Calculated properties

Mg2CdZnO4 [Cm] by LDA => harmonic average of the effective mass of holes over crystal directions 0.786 m_e
BiSb3Te4I4 [P3m1] by HSE06+D3(BJ) => harmonic average of the effective mass of holes over crystal directions 0.614 m_e, arithmetic mean of the Voigt and Reuss shear moduli 17.15 GPa, Young's modulus (Voigt–Reuss–Hill average) 42.71 GPa, elastic stiffness constant C11 61.22 GPa, elastic stiffness constant C12 15.90 GPa, elastic stiffness constant C13 15.85 GPa
K3TlF4 [Pm-3m] by PBEsol => harmonic average of the effective mass of holes over crystal directions 0.546 m_e, arithmetic mean of the Voigt and Reuss shear moduli 16.51 GPa, Young's modulus (Voigt–Reuss–Hill average) 42.77 GPa, ω_max(Γ) of the simulation cell 172.7 cm-1, VRH Poisson's ratio 0.295, polycrystalline P-wave velocity 3.658 km s⁻¹
SrBaO4 [C2/m] by PBEsol => harmonic average of the effective mass of holes over crystal directions 2.860 m_e, arithmetic mean of the Voigt and Reuss shear moduli 41.16 GPa, Young's modulus (Voigt–Reuss–Hill average) 105.5 GPa, VRH Poisson's ratio 0.281, polycrystalline P-wave velocity 5.005 km s⁻¹
LiAgAl2TeSe3 [Cm] by PBEsol (remark: doubtful) => harmonic average of the effective mass of holes over crystal directions 0.656 m_e
Cs2Be2Br3Cl3 [P1] by r²SCAN+D4 (remark: doubtful) => harmonic average of the effective mass of holes over crystal directions 4.622 m_e
NaAu3TiS4 [P-43m] by TASK => harmonic average of the effective mass of holes over crystal directions 0.513 m_e
Al2SnTe [I-42d] by r²SCAN+D3(BJ) => harmonic average of the effective mass of holes over crystal directions 0.222 m_e
AsSe5F [P1] by r²SCAN+D3(BJ) => harmonic average of the effective mass of holes over crystal directions 0.677 m_e, arithmetic mean of the Voigt and Reuss shear moduli 7.01 GPa, Young's modulus (Voigt–Reuss–Hill average) 17.89 GPa, ω_max(Γ) of the simulation cell 538.8 cm-1, VRH Poisson's ratio 0.276
Cd2ZnS2Te [Imm2] by HSE06 (remark: doubtful) => harmonic average of the effective mass of holes over crystal directions 0.581 m_e
In2AlP2As [P3m1] by TM => harmonic average of the effective mass of holes over crystal directions 0.210 m_e
AgCoS2 [C2/m] by r2SCAN => harmonic average of the effective mass of holes over crystal directions 1.329 m_e, ω_max(Γ) of the simulation cell 407.6 cm-1
Na2YSbSe4 [P2/m] by MS2 => harmonic average of the effective mass of holes over crystal directions 0.411 m_e
Cs2Na3LiP2 [Pm] by SG4 => harmonic average of the effective mass of holes over crystal directions 1.071 m_e, ω_max(Γ) of the simulation cell 303.6 cm-1
Be3Hg2ZnSe6 [P3m1] by MS0 (remark: doubtful: the gap is so narrow that the bands may be inverted) => harmonic average of the effective mass of holes over crystal directions 0.235 m_e
Cs2KIrH6 [Fm-3m] by LMBJ (remark: doubtful) => harmonic average of the effective mass of holes over crystal directions 8.617 m_e
K2CdGeTe4 [I-4] by LDA => harmonic average of the effective mass of holes over crystal directions 0.433 m_e
BaGe2I6 [R-3m] by rVV10 => harmonic average of the effective mass of holes over crystal directions 2.136 m_e, arithmetic mean of the Voigt and Reuss shear moduli 8.22 GPa, Young's modulus (Voigt–Reuss–Hill average) 21.26 GPa, elastic stiffness constant C11 30.74 GPa, elastic stiffness constant C12 11.51 GPa
Al2TaNbO8 [Immm] by PBEsol => harmonic average of the effective mass of holes over crystal directions 1.653 m_e, arithmetic mean of the Voigt and Reuss shear moduli 121.2 GPa, Young's modulus (Voigt–Reuss–Hill average) 308.0 GPa, ω_max(Γ) of the simulation cell 833.3 cm-1, VRH Poisson's ratio 0.270, polycrystalline P-wave velocity 7.939 km s⁻¹
LiFeI4 [I-4] by r2SCAN => harmonic average of the effective mass of holes over crystal directions 2.499 m_e, arithmetic mean of the Voigt and Reuss shear moduli 3.91 GPa, Young's modulus (Voigt–Reuss–Hill average) 9.81 GPa, ω_max(Γ) of the simulation cell 278.4 cm-1, maximum atom-resolved spin moment 3.780 μB, VRH Poisson's ratio 0.256
Cd3HgS3Te [Pc] by PBEsol => harmonic average of the effective mass of holes over crystal directions 0.201 m_e, arithmetic mean of the Voigt and Reuss shear moduli 15.74 GPa, Young's modulus (Voigt–Reuss–Hill average) 43.09 GPa, ω_max(Γ) of the simulation cell 283.3 cm-1, Hg4S3Te–Cd4S3Te mixing energy (Pmn21 endmembers as reference) 2.437 meV atom⁻¹, VRH Poisson's ratio 0.369
GaAsO3 [R3m] by LDA => harmonic average of the effective mass of holes over crystal directions 1.529 m_e, arithmetic mean of the Voigt and Reuss shear moduli 22.60 GPa, Young's modulus (Voigt–Reuss–Hill average) 63.48 GPa, elastic stiffness constant C11 239.1 GPa, elastic stiffness constant C12 139.0 GPa
CsAgSnCl6 [P312] by AM05 (remark: doubtful) => harmonic average of the effective mass of holes over crystal directions 5.538 m_e
CaSnN2 [I-42d] by vdW-DF-cx => harmonic average of the effective mass of holes over crystal directions 0.640 m_e